{"formula": "GeBi2SeTe3", "sg": "R3m, rhombohedral", "xc": "HSE06", "remark": "doubtful: the step to a band edge, which was taken from another method's bands, may not hold here", "computed bandgap [eV]": 0.40}